transition-state theory on r²SCAN+rVV10 gives the reaction HfCp2Cl2 → C10H9Cl2Hf* + H* (by C-H scission; HfCp2Cl2 = dichlorobis(cyclopentadienyl)hafnium) at a full inhibitor layer of aniline (bound by aniline → C6H6N* + ½ H2; 2.7 per nm²), less one molecule per cell, on bare (110) face of tungsten (surface cell area 1.48 nm², p = 10 Pa) (remark: not checked against measurements; with estimated vibrations) an Arrhenius activation energy of the reaction from the adsorbed state at 250 °C of 0.68 eV, a log10 of the prefactor of the reaction from the adsorbed state in s⁻¹ at 250 °C of 13.1, a lg(k/s⁻¹) for the reaction starting from the adsorbed state, 250 °C of 6.6, a log10 of the rate constant of the reverse reaction in s⁻¹ at 250 °C of 4.2 and a decadic logarithm of the reaction probability per incident molecule at 250 °C of 0.0.
transition-state theory on r²SCAN+rVV10 predicts that the reaction O-H* + HfCl4 → O-HfCl3* + HCl at a full inhibitor layer of trichloro(propyl)silane (bound by Si(nPr)Cl3 + H* → SiC3H7Cl2* + HCl; 2.5 per nm²), less one molecule per cell, on amorphous HfO2 film surface with an areal OH density of 6.7/nm² (surface cell area 1.19 nm², p = 10 Pa) (remark: not checked against measurements; one patch of a glass that a learned potential made; with estimated vibrations) has an Arrhenius activation energy of the reaction from the adsorbed state at 250 °C of 0.93 eV, a log10 of the prefactor of the reaction from the adsorbed state in s⁻¹ at 250 °C of 13.1, a lg(k/s⁻¹) for the reaction starting from the adsorbed state, 250 °C of 4.1, a log10 of the rate constant of the reverse reaction in s⁻¹ at 250 °C of 8.9, an activation energy from the local Arrhenius slope for gaseous product desorption at 250 °C of 0.19 eV and a log10 of the product desorption prefactor in s⁻¹ (250 °C) of 14.2.